Calculated properties

1. InGaZnO₄ (amorphous, quench rate = 3 K/ps), O atom (bonded to 2 In, 1 Ga and 1 Zn at 1.95 to 2.15 Å), non-defective cell, melt-quench realization 4: HSE06 on r²SCAN geometries (remark: such values missed their lab check; a learned potential made the glass) quadrupole coupling C_Q of ¹⁷O 2.17 MHz